Simulation summary

r2SCAN run on Tb5Zr3Ni16As12 (P-62m, #189) finished: dNN(Ni–As) = 2.26 Å, dNN(Zr–As) = 2.65 Å, dNN(Tb–As) = 2.94 Å
r2SCAN run on SrB3O4(OH)3 (P21/c, #14) finished: dNN(H–O) = 0.97 Å, dNN(B–O) = 1.36 Å, dNN(Sr–O) = 2.48 Å
r2SCAN run on YbOSe (P4/nmm, #129) finished: dNN(Yb–O) = 2.22 Å, dNN(Yb–Se) = 2.81 Å
r2SCAN+rVV10 run on KPmIn2I6 (R3) finished: dNN(Pm–I) = 3.08 Å, dNN(K–I) = 3.40 Å, dNN(In–I) = 3.42 Å
r2SCAN run on Fe3CoAs8 (P2/m) finished: dNN(Fe–As) = 2.34 Å, dNN(Co–As) = 2.38 Å
r2SCAN run on Y2PdCu4Ga3 (P-4m2, #115) finished: dNN(Cu–Ga) = 2.37 Å, dNN(Pd–Cu) = 2.51 Å, dNN(Y–Cu) = 3.07 Å
r2SCAN+U run on marsturite (NaCaMn3Si5O14(OH)) finished: dNN(H–O) = 1.04 Å, dNN(Si–O) = 1.59 Å, dNN(Mn–O) = 2.08 Å, dNN(Na–O) = 2.22 Å, dNN(Ca–O) = 2.31 Å
r2SCAN run on Y2Fe17C2 (C2/m, #12) finished: dNN(Fe–C) = 1.88 Å, minimum Fe–Fe interatomic distance = 2.40 Å, dNN(Y–C) = 2.51 Å
r2SCAN run on La2CuGa (Fm-3m) finished: dNN(La–Cu) = 3.23 Å, dNN(La–Ga) = 3.23 Å
r2SCAN run on Sr3PdAu3 (C2/m, #12) finished: dNN(Pd–Au) = 2.70 Å, minimum Au–Au interatomic distance = 2.74 Å, dNN(Sr–Pd) = 3.13 Å, dNN(Sr–Au) = 3.21 Å
r2SCAN+rVV10 run on Rb2Ce2DyS6 (C2/m, #12) finished: dNN(Dy–S) = 2.74 Å, dNN(Ce–S) = 2.78 Å, dNN(Rb–S) = 3.35 Å
r2SCAN run on NiPt2Cu2 (C2/m, #12) finished: dNN(Pt–Cu) = 2.58 Å, dNN(Ni–Pt) = 2.59 Å
r2SCAN+rVV10 run on SrLa2Se4 (Fd-3m, #227) finished: dNN(Sr–Se) = 2.98 Å, dNN(La–Se) = 3.01 Å
r2SCAN run on Ta3V3C (Fd-3m, #227) finished: dNN(Ta–C) = 2.20 Å, minimum V–V interatomic distance = 2.51 Å
r2SCAN+rVV10 run on Sr2RhP (R3m) finished: dNN(Rh–P) = 2.40 Å, dNN(Sr–P) = 3.13 Å, dNN(Sr–Rh) = 3.13 Å
r2SCAN run on RbTaWO6 (Imma, #74) finished: dNN(W–O) = 1.90 Å, dNN(Ta–O) = 1.96 Å, dNN(Rb–O) = 3.12 Å
r2SCAN+U run on Ba3Co2O8 (R-3m) finished: dNN(Co–O) = 1.67 Å, dNN(Ba–O) = 2.62 Å
r2SCAN run on MoMnFe2 (F-43m) finished: dNN(Mn–Fe) = 2.54 Å, dNN(Mo–Fe) = 2.54 Å, dNN(Mo–Mn) = 2.54 Å
r2SCAN run on β-YbBO3 finished: dNN(B–O) = 1.38 Å, dNN(Yb–O) = 2.25 Å
r2SCAN run on Ta2NbGe6 (C222, #21) finished: minimum Ge–Ge interatomic distance = 2.65 Å, dNN(Ta–Ge) = 2.67 Å, dNN(Nb–Ge) = 2.68 Å
r2SCAN run on Pd5In2Ga (Pbam) finished: dNN(Pd–Ga) = 2.57 Å, dNN(Pd–In) = 2.74 Å
r2SCAN+rVV10 run on TlCuUTe3 (Cmcm, #63) finished: dNN(Cu–Te) = 2.61 Å, dNN(U–Te) = 3.03 Å, dNN(Tl–Te) = 3.44 Å
r2SCAN+rVV10 run on C7H3N4I (P21, #4) finished: dNN(C–H) = 1.08 Å, dNN(C–N) = 1.16 Å, minimum N–N interatomic distance = 1.30 Å, dNN(C–I) = 2.07 Å
r2SCAN+rVV10 run on Cs4Ca3InCl12 (Im-3m, #229) finished: dNN(Ca–Cl) = 2.68 Å, dNN(In–Cl) = 2.70 Å, dNN(Cs–Cl) = 3.81 Å
r2SCAN run on LaCoP (I41md, #109) finished: dNN(Co–P) = 2.30 Å, dNN(La–P) = 3.10 Å
r2SCAN+rVV10 run on C17H10F5FeNO (P21, #4) finished: dNN(H–O) = 0.99 Å, dNN(H–C) = 1.08 Å, dNN(N–C) = 1.30 Å, dNN(C–F) = 1.33 Å, dNN(C–O) = 1.35 Å, minimum C–C interatomic distance = 1.38 Å
r2SCAN run on ZnGa4Bi (C2/m, #12) finished: minimum Ga–Ga interatomic distance = 2.50 Å, dNN(Zn–Ga) = 2.55 Å, dNN(Ga–Bi) = 2.76 Å
r2SCAN+rVV10 run on CuCd3Br8 (C2/m, #12) finished: dNN(Cu–Br) = 2.47 Å, dNN(Cd–Br) = 2.70 Å
r2SCAN+rVV10 run on AgBr2 (C2/m, #12) finished: dNN(Ag–Br) = 2.60 Å
r2SCAN run on Y12Co6Pd (Im-3, #204) finished: minimum Co–Co interatomic distance = 2.16 Å, dNN(Y–Co) = 2.69 Å, dNN(Y–Pd) = 3.43 Å
r2SCAN run on Mg2PSe (Cmmm) finished: minimum P–P interatomic distance = 2.19 Å, dNN(Mg–P) = 2.46 Å, dNN(Mg–Se) = 2.61 Å
r2SCAN+rVV10 run on C15H10BrHgI2N3O (P21/m) finished: dNN(Hg–N) = 2.52 Å, dNN(Hg–I) = 2.63 Å